{"formula": "F-43m ZnS(110) on Pnna BiTaO4(010)", "xc": "r2SCAN+rVV10", "work of separation [J/m²]": 0.539, "shortest distance across [Å]": 1.96, "interface dipole [eV]": 2.18}